{"compound": "Cu8SnGe", "space_group": "P422", "method": "LDA (VWN)", "remark": "doubtful: it includes the strain energy of another functional's geometry", "mixing energy relative to Cu4Ge and Cu4Sn in the P4/nbm structure [meV per atom]": 16.13}